Q: What does r²SCAN give for a sheet of TaSnSe4 (C2/m) (1 layer)?
A: The density of states within about 0.2 eV of the Fermi energy is 0.416 states/eV per atom.